We ran DFT-PBEsol on orthorhombic RuCo5 intermetallic in Amm2 and found that its longest distance from Co to its first shell of neighbours is 2.569 Å.